Calculated properties

According to r²SCAN, without spin-orbit coupling, over all directions, monoclinic LiCu2Mg2Be2Al3S10 [P2_1, no. 4] has an electron effective mass of 0.41 electron masses.
At the HSE06 with spin-orbit coupling where it matters, over all directions level, monoclinic Zn5BeGa2Al10O24 [C2, no. 5] (carriers: electrons) shows an electron effective mass of 0.38 electron masses.
At the r²SCAN+rVV10, without spin-orbit coupling, over all directions level, rhombohedral Mg9Zn2O10(OH)F [R-3m, no. 166] shows an electron effective mass of 0.51 electron masses.
At the r²SCAN+rVV10 level, rhombohedral LiZnSnSbO6 [R3, no. 146] shows an electron effective mass of 0.32 electron masses.